[HSE] nickel indium oxide Ni2InO4 in I4_1/amd, Mn substitutional on Ni (MnNi), 1-in-8 replacement (remark: doubtful: the cells may be in different spin or electronic states, so their differences needn't come from the stated change): electronic DOS in a window of about ±0.4 eV centered on the Fermi energy = 0.002 states/eV per atom
[BEEF-vdW] SrMgAg5 in I-4m2: electronic DOS in a window of about ±0.4 eV centered on the Fermi energy = 0.362 states/eV per atom
[LDA] InAl3N3P in P3m1, S substituting for P, 1 in 4: electronic DOS in a window of about ±0.4 eV centered on the Fermi energy = 0.079 states/eV per atom
[r2SCAN+D3(BJ)] yttrium silicide YSi3 in I4/mmm: electronic DOS in a window of about ±0.4 eV centered on the Fermi energy = 0.330 states/eV per atom
[rev-vdW-DF2] Sr-Pt-Ag-Sn compound Sr2Pt3AgSn4 in P-4m2, neutral antisite Ag on the Pt sublattice (AgPt) (4-fold site), simulation box of 30 atoms: electronic DOS in a window of about ±0.4 eV centered on the Fermi energy = 0.442 states/eV per atom
[r²SCAN] Mn-Ni-Al compound MnNi2Al3 in P4/mmm, Hg substitutional on Al (HgAl) (13-fold site), 1-in-12 replacement: electronic DOS in a window of about ±0.4 eV centered on the Fermi energy = 0.461 states/eV per atom, spin polarisation in the vicinity of the Fermi level = -6.21 %, net spin magnetic moment per cell = 12.67 μB, largest on-site spin moment = 3.371 μB
[GGA-PBEsol] Pt-In compound Pt3In2 in P6_3/mmc (remark: doubtful): electronic DOS in a window of about ±0.4 eV centered on the Fermi energy = 0.216 states/eV per atom
[HSE] TiNb2C2 in C2/c, Si substituting for C, 1 in 12: electronic DOS in a window of about ±0.4 eV centered on the Fermi energy = 0.431 states/eV per atom